Relaxed structures from a DFT study of the reaction O-H* + O-GaEt2* → (O)2GaEt* + C2H6 (later ligand exchange; following O-H* + GaEt3 → O-GaEt2* + C2H6; the grafted Ga is bonded to one O and one OH of the surface) on hydroxylated bixbyite In2O3(111), with 3.4 bridging OH per nm²

They can include metastable forms and reference structures, such as a clean host or a free molecule. Learned potentials proposed many of the starting structures, and made any amorphous part.

A slab (C4GaH21In48O78), relaxed in r2SCAN+rVV10 with the first 49 atoms held:
152
Lattice="14.3236 0 0 -7.1618 12.4046 0 0 0 27.5" pbc="T T F"
H 4.276 0.312 6.001
H 11.913 3.546 6
H 5.291 8.563 6
H 0.087 6.326 6.257
H -1.729 9.163 6.256
H 1.632 9.319 6.257
O 4.125 0.157 6.938
O 12.12 3.493 6.937
O 5.232 8.755 6.94
O -0.043 6.332 7.211
O 1.694 9.202 7.211
O -1.659 9.272 7.21
O 3.449 5.996 7.622
O -3.696 6.417 7.621
O 0.241 12.394 7.621
O 8.838 3.029 7.812
O 5.363 3.233 7.812
O 7.277 6.14 7.812
O 10.528 0.131 7.859
O 2.008 3.218 7.858
O 8.942 9.053 7.859
In -1.904 5.331 8.169
In 3.492 8.091 8.17
In -1.595 11.385 8.169
In 3.666 1.933 8.328
In 7.031 1.987 8.265
In 10.812 2.209 8.328
In 9.084 5.096 8.265
In 5.364 5.319 8.264
In 7 8.26 8.328
In -0.003 8.269 8.389
In 1.7 5.216 8.525
In -3.497 8.32 8.525
In 1.79 11.269 8.525
In 0.347 2.245 8.673
In -5.394 10.978 8.673
In 5.04 11.583 8.672
O 1.87 0.644 8.817
O 12.826 1.298 8.816
O 6.782 10.46 8.818
O -0.257 4.351 9.133
O 3.517 10.007 9.134
O -3.268 10.448 9.133
O 5.279 0.783 9.196
O 11.002 4.181 9.196
O 5.198 7.437 9.195
O -1.653 7.294 9.305
O 1.667 7.327 9.305
O -0.021 10.185 9.306
O 7.316 2.25 10.328
O 5.467 4.962 10.339
O 8.73 5.232 10.339
O 10.548 1.833 10.524
O 3.487 2.35 10.523
O 7.462 8.216 10.551
O 1.94 4.889 10.693
O -3.912 8.273 10.708
O 1.953 11.643 10.683
O 0.285 2.028 10.834
O -5.561 11.139 10.845
O 5.249 11.65 10.838
In 6.873 10.195 11.149
In 2.056 0.882 11.172
In 5.404 1.28 11.214
In 12.542 1.339 11.173
In 10.492 4.012 11.187
In 5.579 7.075 11.209
In -0.004 4.138 11.313
In -3.58 10.339 11.318
In 3.562 10.333 11.303
In 7.175 4.141 11.365
In -2.053 7.395 11.437
In 8.75 1.188 11.461
In 3.825 4.224 11.462
In 1.79 6.926 11.459
In 8.911 7.005 11.536
In 0.265 10.482 11.452
O -0.309 6.258 11.788
O 1.88 9.022 11.769
O -1.598 9.499 11.775
O 5.175 9.039 11.921
O -1.94 3.38 11.955
O -3.276 12.38 11.966
O 6.871 0.04 12.121
O 10.846 5.91 12.088
O 3.777 6.43 12.131
O 5.611 3.051 12.371
O 8.89 3.326 12.386
O 7.059 6.065 12.391
O 12.667 0.919 13.312
O 1.632 1.052 13.273
O 7.136 10.501 13.271
O 9.128 0.825 13.46
O 0.276 3.957 13.473
O 3.337 4.09 13.462
O -3.867 10.145 13.475
O 3.581 10.659 13.47
O 9.154 7.477 13.652
O 1.487 6.981 13.79
O 0.352 10.191 13.797
O -1.913 7.59 13.91
In -1.771 9.677 13.943
In -0.332 6.02 13.968
In 2.093 9.089 13.955
In -1.657 2.996 14.113
In 5.321 9.421 14.083
In 0.036 0.01 14.245
In 10.693 6.127 14.207
In -3.735 12.329 14.155
In 3.505 6.058 14.33
In 0.152 12.394 14.325
In 5.236 3.155 14.446
In 8.667 9.407 14.406
In 10.841 0.155 14.467
In 1.901 2.94 14.451
In 8.961 2.893 14.453
In 7.29 6.265 14.475
O -1.799 11.609 14.743
O -1.972 4.99 14.785
O 3.761 8.143 14.78
O 7.047 2.1 14.888
O 8.971 4.999 14.893
O 5.482 5.223 14.889
O 6.864 8.272 14.937
O 3.681 1.851 15.024
O 10.898 2.244 15.032
O -5.473 11.537 15.314
O 0.014 1.983 15.402
O 5.446 11.432 15.377
O 2.162 4.801 15.683
O 1.915 11.881 15.681
H 5.534 11.294 16.328
H -0.102 1.964 16.358
O -4.958 9.135 16.452
H 2.329 4.765 16.629
H 1.853 11.997 16.633
H 8.758 8.521 16.879
H -2.662 11.468 17.021
Ga -5.165 10.98 17.135
H 6.43 9.405 17.165
H 3.533 1.327 17.437
H 6.871 11.927 17.719
C -3.423 11.598 17.797
C 7.451 11.095 18.143
C 6.622 9.806 18.166
C 3.718 0.649 18.274
H -3.146 10.929 18.62
H 4.672 0.946 18.721
H 7.149 9.017 18.711
H 5.656 9.931 18.667
H 2.944 0.82 19.03
H 7.674 11.408 19.168

A slab (C4GaH21In48O78), relaxed in r2SCAN+rVV10 with the first 49 atoms held:
152
Lattice="14.3236 0 0 -7.1618 12.4046 0 0 0 27.5" pbc="T T F"
H 4.276 0.312 6.001
H 11.913 3.546 6
H 5.291 8.563 6
H 0.086 6.326 6.257
H -1.729 9.163 6.256
H 1.632 9.319 6.257
O 4.125 0.157 6.938
O 12.12 3.493 6.937
O 5.232 8.755 6.94
O -0.043 6.332 7.211
O 1.694 9.202 7.21
O -1.659 9.272 7.21
O 3.449 5.996 7.621
O -3.697 6.417 7.621
O 0.241 12.394 7.621
O 8.838 3.029 7.812
O 5.363 3.233 7.812
O 7.277 6.14 7.812
O 10.528 0.131 7.859
O 2.008 3.218 7.858
O 8.942 9.053 7.859
In -1.904 5.331 8.169
In 3.492 8.091 8.17
In -1.595 11.385 8.169
In 3.666 1.933 8.328
In 7.031 1.986 8.265
In 10.812 2.209 8.328
In 9.084 5.096 8.264
In 5.364 5.319 8.264
In 7 8.26 8.328
In -0.003 8.269 8.389
In 1.7 5.216 8.525
In -3.497 8.32 8.525
In 1.79 11.269 8.525
In 0.347 2.245 8.673
In -5.394 10.978 8.673
In 5.04 11.583 8.672
O 1.87 0.644 8.817
O 12.826 1.298 8.816
O 6.782 10.46 8.818
O -0.257 4.351 9.133
O 3.517 10.007 9.134
O -3.268 10.448 9.133
O 5.279 0.783 9.196
O 11.002 4.181 9.196
O 5.197 7.437 9.195
O -1.653 7.294 9.305
O 1.667 7.327 9.305
O -0.021 10.185 9.306
O 7.325 2.225 10.339
O 5.452 4.939 10.326
O 8.724 5.187 10.339
O 3.472 2.349 10.524
O 7.452 8.206 10.522
O 10.543 1.832 10.551
O 1.941 4.887 10.682
O -3.9 8.276 10.694
O 1.956 11.652 10.709
O 0.3 2.031 10.838
O -5.55 11.14 10.834
O 5.261 11.648 10.845
In 12.552 1.353 11.147
In 2.048 0.869 11.174
In 5.388 1.308 11.187
In 10.497 4.033 11.209
In 5.566 7.081 11.213
In 6.895 10.181 11.172
In 0.003 4.15 11.303
In -3.579 10.335 11.314
In 3.578 10.332 11.319
In 7.158 4.118 11.365
In 0.268 10.481 11.44
In 8.769 1.182 11.533
In 3.813 4.228 11.458
In 1.781 6.93 11.451
In 8.904 6.978 11.464
In -2.061 7.389 11.46
O -0.29 6.262 11.77
O 1.861 9.033 11.777
O -1.591 9.541 11.789
O -1.924 3.401 11.92
O 5.196 9.05 11.961
O -3.267 12.391 11.954
O 6.854 0.053 12.089
O 10.839 5.915 12.133
O 3.758 6.426 12.114
O 5.596 3.039 12.384
O 8.883 3.258 12.39
O 6.995 6.018 12.373
O 1.62 0.968 13.313
O 12.689 0.973 13.271
O 7.254 10.46 13.275
O 0.276 3.97 13.471
O 3.31 4.08 13.457
O 9.031 7.468 13.464
O -3.876 10.183 13.475
O 3.551 10.677 13.477
O 9.059 0.739 13.647
O 1.488 6.997 13.8
O -1.861 7.623 13.789
In 2.105 9.09 13.947
O 0.369 10.262 13.909
In -0.338 6.046 13.957
In -1.784 9.679 13.969
In -1.665 3.087 14.082
In -3.74 12.337 14.113
In 7.123 0.076 14.208
In 5.386 9.469 14.15
In 3.497 6.067 14.319
In 10.654 6.338 14.331
In 7.147 12.362 14.25
In 10.974 0.197 14.392
In 7.273 6.293 14.449
In 1.874 2.933 14.466
In 8.939 2.958 14.473
In 5.185 3.192 14.451
In 8.755 9.284 14.457
O 3.805 8.142 14.713
O -1.99 5.076 14.783
O -1.855 11.613 14.785
O 7.004 2.132 14.891
O 10.893 2.331 14.934
O 8.942 5.044 14.89
O 5.457 5.245 14.889
O 3.655 1.84 15.031
O 6.925 8.29 15.041
O 5.552 11.367 15.313
O 0.017 1.964 15.381
O -5.455 11.397 15.404
O 2.17 4.796 15.681
O -4.078 8.129 15.683
H -0.139 1.96 16.333
H -5.413 11.509 16.36
O 3.24 12.248 16.462
H 2.303 4.789 16.633
H -4.189 8.001 16.629
H 2.378 9.653 16.642
H 10.297 0.731 16.827
H 4.803 8.822 17.006
Ga 4.878 11.37 17.122
H 12.176 2.087 17.225
C 2.797 9.357 17.611
H 14.079 0.356 17.699
C 4.313 9.556 17.652
H 2.515 8.314 17.783
C 13.08 0.306 18.154
C 12.441 1.698 18.214
H 2.286 9.973 18.354
H -1.239 2.439 18.7
H 4.684 9.361 18.664
H 11.512 1.674 18.79
H 6.088 12.337 19.168

A slab (C4GaH21In48O78), relaxed in r2SCAN+rVV10 with the first 49 atoms held:
152
Lattice="14.3236 0 0 -7.1618 12.4046 0 0 0 27.5" pbc="T T F"
H 4.276 0.312 6.001
H 11.913 3.546 6
H 5.291 8.563 6
H 0.086 6.326 6.257
H -1.729 9.163 6.256
H 1.632 9.319 6.257
O 4.125 0.157 6.938
O 12.12 3.493 6.937
O 5.232 8.755 6.94
O -0.043 6.332 7.211
O 1.694 9.202 7.21
O -1.659 9.272 7.21
O 3.449 5.996 7.621
O -3.697 6.417 7.621
O 0.241 12.394 7.621
O 8.838 3.029 7.812
O 5.363 3.233 7.812
O 7.277 6.14 7.812
O 10.528 0.131 7.859
O 2.008 3.218 7.858
O 8.942 9.053 7.859
In -1.904 5.331 8.169
In 3.492 8.091 8.17
In -1.595 11.385 8.169
In 3.666 1.933 8.328
In 7.031 1.986 8.265
In 10.812 2.209 8.328
In 9.084 5.096 8.264
In 5.364 5.319 8.264
In 7 8.26 8.328
In -0.003 8.269 8.389
In 1.7 5.216 8.525
In -3.497 8.32 8.525
In 1.79 11.269 8.525
In 0.347 2.245 8.673
In -5.394 10.978 8.673
In 5.04 11.583 8.672
O 1.87 0.644 8.817
O 12.826 1.298 8.816
O 6.782 10.46 8.818
O -0.257 4.351 9.133
O 3.517 10.007 9.134
O -3.268 10.448 9.133
O 5.279 0.783 9.196
O 11.002 4.181 9.196
O 5.197 7.437 9.195
O -1.653 7.294 9.305
O 1.667 7.327 9.305
O -0.021 10.185 9.306
O 7.325 2.225 10.339
O 5.452 4.939 10.326
O 8.724 5.188 10.339
O 3.472 2.348 10.524
O 7.451 8.207 10.522
O 10.543 1.831 10.551
O 1.94 4.887 10.682
O -3.9 8.276 10.694
O 1.957 11.651 10.709
O 0.3 2.031 10.839
O -5.55 11.139 10.834
O 5.261 11.649 10.846
In 12.552 1.353 11.148
In 2.048 0.868 11.175
In 5.388 1.308 11.187
In 10.497 4.034 11.209
In 5.566 7.081 11.213
In 6.895 10.181 11.172
In 0.004 4.15 11.303
In -3.579 10.335 11.314
In 3.578 10.331 11.32
In 7.158 4.118 11.364
In 0.268 10.481 11.439
In 8.769 1.182 11.533
In 3.813 4.228 11.457
In 1.782 6.93 11.451
In 8.904 6.978 11.464
In -2.061 7.389 11.46
O -0.29 6.262 11.77
O 1.861 9.033 11.778
O -1.59 9.541 11.788
O -1.924 3.401 11.92
O 5.196 9.051 11.962
O -3.267 12.391 11.954
O 6.855 0.053 12.089
O 10.839 5.915 12.133
O 3.758 6.424 12.112
O 5.595 3.039 12.383
O 8.882 3.258 12.39
O 6.995 6.018 12.373
O 1.619 0.966 13.313
O 12.69 0.974 13.272
O 7.254 10.46 13.275
O 0.276 3.97 13.472
O 3.309 4.078 13.457
O 9.031 7.468 13.464
O -3.875 10.182 13.475
O 3.549 10.677 13.48
O 9.06 0.74 13.647
O 1.488 6.996 13.801
O -1.861 7.624 13.788
In 2.105 9.087 13.949
O 0.369 10.262 13.91
In -0.339 6.047 13.957
In -1.781 9.68 13.969
In -1.664 3.089 14.081
In -3.741 12.336 14.113
In 7.122 0.077 14.209
In 5.386 9.468 14.151
In 3.497 6.065 14.318
In 10.653 6.338 14.331
In 7.147 12.361 14.252
In 10.974 0.199 14.39
In 7.272 6.293 14.449
In 1.873 2.932 14.467
In 8.938 2.96 14.473
In 5.185 3.191 14.451
In 8.756 9.284 14.457
O 3.808 8.137 14.707
O -1.99 5.078 14.784
O -1.855 11.614 14.785
O 7.004 2.132 14.891
O 10.893 2.338 14.932
O 8.941 5.045 14.892
O 5.457 5.243 14.889
O 3.655 1.839 15.031
O 6.926 8.29 15.043
O 5.55 11.365 15.314
O 0.021 1.962 15.382
O -5.454 11.395 15.405
O 2.171 4.794 15.682
O -4.079 8.127 15.683
H -0.131 1.96 16.334
H -5.41 11.505 16.361
H 2.348 9.775 16.508
O 3.262 12.313 16.474
H 2.307 4.785 16.633
H -4.194 7.996 16.629
H 10.373 0.816 16.798
H 4.721 8.834 17.01
Ga 4.87 11.379 17.123
H 12.257 2.082 17.253
C 2.702 9.44 17.492
H 2.373 8.405 17.623
C 4.219 9.586 17.625
H 14.118 0.292 17.699
C 13.121 0.269 18.161
C 12.527 1.68 18.236
H 2.168 10.062 18.214
H -1.121 2.399 18.712
H 4.518 9.382 18.658
H 11.607 1.685 18.826
H 6.122 12.288 19.171

A slab (C2GaH15In48O78), relaxed in r2SCAN+rVV10 with the first 49 atoms held:
144
Lattice="14.3236 0 0 -7.1618 12.4046 0 0 0 27.5" pbc="T T F"
H 4.276 0.312 6.001
H 11.913 3.546 6
H 5.291 8.563 6
H 0.086 6.326 6.257
H -1.729 9.163 6.256
H 1.632 9.319 6.257
O 4.125 0.157 6.938
O 12.12 3.493 6.937
O 5.232 8.755 6.94
O -0.043 6.332 7.211
O 1.694 9.202 7.21
O -1.659 9.272 7.21
O 3.449 5.996 7.621
O -3.697 6.417 7.621
O 0.241 12.394 7.621
O 8.838 3.029 7.812
O 5.363 3.233 7.812
O 7.277 6.14 7.812
O 10.528 0.131 7.859
O 2.008 3.218 7.858
O 8.942 9.053 7.859
In -1.904 5.331 8.169
In 3.492 8.091 8.17
In -1.595 11.385 8.169
In 3.666 1.933 8.328
In 7.031 1.986 8.265
In 10.812 2.209 8.328
In 9.084 5.096 8.264
In 5.364 5.319 8.264
In 7 8.26 8.328
In -0.003 8.269 8.389
In 1.7 5.216 8.525
In -3.497 8.32 8.525
In 1.79 11.269 8.525
In 0.347 2.245 8.673
In -5.394 10.978 8.673
In 5.04 11.583 8.672
O 1.87 0.644 8.817
O 12.826 1.298 8.816
O 6.782 10.46 8.818
O -0.257 4.351 9.133
O 3.517 10.007 9.134
O -3.268 10.448 9.133
O 5.279 0.783 9.196
O 11.002 4.181 9.196
O 5.197 7.437 9.195
O -1.653 7.294 9.305
O 1.667 7.327 9.305
O -0.021 10.185 9.306
O 7.34 2.224 10.342
O 5.456 4.937 10.332
O 8.735 5.189 10.35
O 10.542 1.835 10.545
O 3.489 2.356 10.519
O 7.448 8.193 10.516
O 1.944 4.888 10.681
O -3.904 8.286 10.705
O 1.951 11.651 10.712
O 0.313 2.031 10.835
O -5.55 11.141 10.831
O 5.241 11.649 10.831
In 2.075 0.869 11.146
In 12.556 1.366 11.113
In 6.871 10.165 11.136
In 5.412 1.319 11.181
In 10.507 4.042 11.219
In 5.564 7.066 11.213
In 0.005 4.15 11.308
In -3.597 10.336 11.332
In 3.566 10.325 11.307
In 7.174 4.116 11.373
In 0.253 10.484 11.441
In 3.813 4.228 11.474
In 1.78 6.925 11.454
In 8.9 6.99 11.496
In -2.067 7.395 11.464
In 8.787 1.178 11.551
O -0.3 6.268 11.761
O 1.844 9.035 11.776
O -1.61 9.556 11.814
O -1.921 3.4 11.939
O 5.15 9.027 11.933
O -3.225 12.383 11.927
O 6.885 0.069 12.103
O 10.823 5.932 12.145
O 3.757 6.42 12.13
O 5.608 3.042 12.389
O 8.905 3.227 12.41
O 7.009 6.016 12.377
O 12.721 0.964 13.203
O 7.18 10.429 13.197
O 1.704 0.958 13.277
O 0.3 3.991 13.459
O 3.315 4.072 13.475
O 9.022 7.522 13.497
O -3.914 10.259 13.547
O 3.553 10.676 13.483
O 9.112 0.695 13.708
O 1.479 6.989 13.788
O -1.865 7.631 13.798
In -0.351 6.038 13.948
In 2.084 9.075 13.938
O 0.364 10.258 13.93
In -1.807 9.684 13.996
In -1.607 3.062 14.125
In 5.358 9.466 14.127
In -7.119 12.358 14.111
In -3.682 12.377 14.082
In 7.139 0.079 14.215
In 11.089 0.184 14.339
In 3.494 6.066 14.337
In 10.645 6.359 14.348
In 1.874 2.935 14.509
In 8.99 2.934 14.499
In 5.206 3.202 14.458
In 7.281 6.299 14.454
In 8.699 9.34 14.546
O -2.005 5.061 14.764
O 3.767 8.157 14.754
O -1.833 11.623 14.796
O 7.035 2.131 14.884
O 8.955 5.029 14.875
O 5.464 5.251 14.893
O 3.684 1.844 15.03
O 10.945 2.234 14.979
O 6.862 8.275 15.032
O 0.032 1.979 15.283
O 5.511 11.41 15.332
O -5.996 11.219 15.586
O 2.185 4.81 15.693
O -4.087 8.121 15.696
H -0.082 1.619 16.218
H 2.288 4.81 16.649
H -4.066 8.067 16.656
Ga 6.843 11.213 16.78
H 4.837 8.774 17.037
O -0.235 0.558 17.419
H 7.225 8.935 17.76
C 5.095 9.204 18.006
C 6.528 9.735 18.022
H 13.42 0.763 18.076
H 4.366 9.989 18.224
H 4.956 8.418 18.754
H 6.804 10.088 19.02

A slab (C2GaH15In48O78), relaxed in r2SCAN+rVV10 with the first 49 atoms held:
144
Lattice="14.3236 0 0 -7.1618 12.4046 0 0 0 27.5" pbc="T T F"
H 4.276 0.312 6.001
H 11.913 3.546 6
H 5.291 8.563 6
H 0.086 6.326 6.257
H -1.729 9.163 6.256
H 1.632 9.319 6.257
O 4.125 0.157 6.938
O 12.12 3.493 6.937
O 5.232 8.755 6.94
O -0.043 6.332 7.211
O 1.694 9.202 7.21
O -1.659 9.272 7.21
O 3.449 5.996 7.621
O -3.697 6.417 7.621
O 0.241 12.394 7.621
O 8.838 3.029 7.812
O 5.363 3.233 7.812
O 7.277 6.14 7.812
O 10.528 0.131 7.859
O 2.008 3.218 7.858
O 8.942 9.053 7.859
In -1.904 5.331 8.169
In 3.492 8.091 8.17
In -1.595 11.385 8.169
In 3.666 1.933 8.328
In 7.031 1.986 8.265
In 10.812 2.209 8.328
In 9.084 5.096 8.264
In 5.364 5.319 8.264
In 7 8.26 8.328
In -0.003 8.269 8.389
In 1.7 5.216 8.525
In -3.497 8.32 8.525
In 1.79 11.269 8.525
In 0.347 2.245 8.673
In -5.394 10.978 8.673
In 5.04 11.583 8.672
O 1.87 0.644 8.817
O 12.826 1.298 8.816
O 6.782 10.46 8.818
O -0.257 4.351 9.133
O 3.517 10.007 9.134
O -3.268 10.448 9.133
O 5.279 0.783 9.196
O 11.002 4.181 9.196
O 5.197 7.437 9.195
O -1.653 7.294 9.305
O 1.667 7.327 9.305
O -0.021 10.185 9.306
O 7.34 2.225 10.341
O 5.455 4.937 10.332
O 8.735 5.19 10.35
O 10.543 1.835 10.546
O 3.488 2.356 10.519
O 7.448 8.194 10.516
O 1.945 4.888 10.681
O -3.904 8.286 10.705
O 1.95 11.651 10.712
O 0.313 2.031 10.835
O -5.551 11.141 10.832
O 5.241 11.649 10.831
In 2.074 0.869 11.147
In 12.557 1.366 11.113
In 6.871 10.165 11.138
In 5.413 1.32 11.18
In 10.508 4.043 11.219
In 5.564 7.066 11.213
In 0.005 4.15 11.308
In -3.598 10.336 11.331
In 3.565 10.324 11.306
In 7.174 4.117 11.372
In 0.252 10.484 11.442
In 8.787 1.178 11.549
In 3.813 4.229 11.475
In 1.78 6.925 11.453
In 8.9 6.991 11.497
In -2.066 7.395 11.464
O -0.299 6.267 11.761
O 1.842 9.035 11.775
O -1.612 9.557 11.815
O -1.921 3.401 11.938
O 5.15 9.027 11.935
O -3.224 12.384 11.925
O 6.884 0.069 12.102
O 10.823 5.932 12.145
O 3.758 6.42 12.131
O 5.608 3.043 12.388
O 8.904 3.228 12.409
O 7.01 6.017 12.377
O 12.724 0.966 13.203
O 7.179 10.429 13.199
O 1.704 0.953 13.281
O 0.301 3.989 13.46
O 3.315 4.071 13.476
O 9.022 7.522 13.499
O -3.916 10.264 13.548
O 3.548 10.676 13.479
O 9.111 0.696 13.706
O 1.481 6.988 13.788
O -1.861 7.63 13.793
In -0.349 6.037 13.947
In 2.083 9.076 13.937
O 0.362 10.258 13.929
In -1.81 9.682 13.997
In -1.607 3.062 14.124
In 5.355 9.464 14.13
In -7.12 12.355 14.118
In -3.675 12.382 14.077
In 7.14 0.078 14.214
In 11.088 0.186 14.333
In 3.495 6.069 14.337
In 10.648 6.36 14.347
In 1.874 2.935 14.511
In 8.988 2.935 14.499
In 5.205 3.201 14.457
In 7.281 6.298 14.454
In 8.699 9.341 14.547
O -2.003 5.062 14.764
O 3.764 8.161 14.763
O -1.832 11.623 14.797
O 7.035 2.131 14.884
O 8.956 5.031 14.876
O 5.464 5.249 14.89
O 3.684 1.844 15.034
O 10.943 2.236 14.976
O 6.861 8.274 15.03
O 0.034 1.976 15.287
O 5.498 11.415 15.326
O -6.02 11.202 15.602
O 2.188 4.812 15.693
O -4.067 8.13 15.685
H -0.081 1.618 16.221
H 2.289 4.817 16.649
H -4.042 8.085 16.646
Ga 6.814 11.209 16.784
O -0.239 0.551 17.424
H 8.048 8.386 17.423
H 5.678 9.11 17.565
C 6.456 9.731 18.015
H 13.424 0.761 18.089
C 7.689 8.881 18.328
H 8.507 9.48 18.736
H 6.04 10.159 18.932
H 7.46 8.097 19.056

A slab (C2GaH15In48O78), relaxed in r2SCAN+rVV10 with the first 49 atoms held:
144
Lattice="14.3236 0 0 -7.1618 12.4046 0 0 0 27.5" pbc="T T F"
H 4.276 0.312 6.001
H 11.913 3.546 6
H 5.291 8.563 6
H 0.086 6.326 6.257
H -1.729 9.163 6.256
H 1.632 9.319 6.257
O 4.125 0.157 6.938
O 12.12 3.493 6.937
O 5.232 8.755 6.94
O -0.043 6.332 7.211
O 1.694 9.202 7.21
O -1.659 9.272 7.21
O 3.449 5.996 7.621
O -3.697 6.417 7.621
O 0.241 12.394 7.621
O 8.838 3.029 7.812
O 5.363 3.233 7.812
O 7.277 6.14 7.812
O 10.528 0.131 7.859
O 2.008 3.218 7.858
O 8.942 9.053 7.859
In -1.904 5.331 8.169
In 3.492 8.091 8.17
In -1.595 11.385 8.169
In 3.666 1.933 8.328
In 7.031 1.986 8.265
In 10.812 2.209 8.328
In 9.084 5.096 8.264
In 5.364 5.319 8.264
In 7 8.26 8.328
In -0.003 8.269 8.389
In 1.7 5.216 8.525
In -3.497 8.32 8.525
In 1.79 11.269 8.525
In 0.347 2.245 8.673
In -5.394 10.978 8.673
In 5.04 11.583 8.672
O 1.87 0.644 8.817
O 12.826 1.298 8.816
O 6.782 10.46 8.818
O -0.257 4.351 9.133
O 3.517 10.007 9.134
O -3.268 10.448 9.133
O 5.279 0.783 9.196
O 11.002 4.181 9.196
O 5.197 7.437 9.195
O -1.653 7.294 9.305
O 1.667 7.327 9.305
O -0.021 10.185 9.306
O 7.339 2.224 10.341
O 5.455 4.937 10.332
O 8.735 5.189 10.35
O 10.543 1.834 10.546
O 3.489 2.356 10.519
O 7.448 8.193 10.516
O 1.945 4.888 10.681
O -3.904 8.286 10.705
O 1.95 11.651 10.712
O 0.314 2.031 10.835
O -5.551 11.141 10.832
O 5.241 11.649 10.831
In 2.074 0.869 11.146
In 12.557 1.365 11.116
In 6.871 10.165 11.137
In 5.413 1.32 11.18
In 10.508 4.042 11.22
In 5.565 7.066 11.212
In 0.005 4.15 11.307
In -3.597 10.336 11.331
In 3.565 10.326 11.307
In 7.174 4.117 11.372
In 0.252 10.484 11.442
In 3.813 4.228 11.474
In 1.781 6.925 11.453
In 8.9 6.99 11.496
In -2.066 7.395 11.464
In 8.787 1.178 11.551
O -0.298 6.267 11.76
O 1.844 9.036 11.776
O -1.611 9.558 11.814
O -1.92 3.4 11.938
O 5.149 9.027 11.934
O -3.225 12.385 11.925
O 6.883 0.069 12.103
O 10.823 5.932 12.144
O 3.758 6.42 12.131
O 5.607 3.043 12.388
O 8.903 3.228 12.409
O 7.01 6.016 12.376
O 12.727 0.962 13.205
O 7.178 10.428 13.198
O 1.705 0.956 13.282
O 0.302 3.989 13.459
O 3.315 4.07 13.476
O 9.021 7.522 13.499
O -3.915 10.263 13.546
O 3.553 10.678 13.484
O 9.109 0.693 13.707
O 1.482 6.988 13.788
O -1.86 7.63 13.79
In -0.348 6.038 13.946
In 2.084 9.077 13.939
O 0.362 10.257 13.93
In -1.81 9.682 13.997
In -1.607 3.062 14.125
In 5.356 9.462 14.126
In -7.115 12.353 14.119
In -3.675 12.381 14.077
In 7.139 0.077 14.216
In 11.088 0.19 14.339
In 3.495 6.069 14.337
In 10.648 6.359 14.346
In 1.872 2.934 14.507
In 8.986 2.936 14.499
In 5.203 3.2 14.457
In 7.28 6.298 14.455
In 8.701 9.34 14.547
O -2.002 5.063 14.762
O 3.765 8.16 14.763
O -1.832 11.623 14.798
O 7.032 2.131 14.884
O 8.955 5.031 14.874
O 5.463 5.248 14.889
O 3.68 1.843 15.039
O 10.94 2.24 14.963
O 6.86 8.273 15.029
O 0.029 1.977 15.287
O 5.504 11.416 15.327
O -6.018 11.195 15.603
O 2.188 4.809 15.693
O -4.06 8.129 15.683
H -0.108 1.621 16.219
H 2.279 4.821 16.65
H -4.041 8.076 16.643
Ga 6.789 11.204 16.779
O 13.912 0.557 17.402
H 8.031 8.363 17.367
H 5.676 9.121 17.614
C 6.486 9.727 18.029
H 0.06 0.686 18.228
C 7.712 8.853 18.289
H 8.555 9.431 18.675
H 7.495 8.065 19.015
H 6.113 10.165 18.959
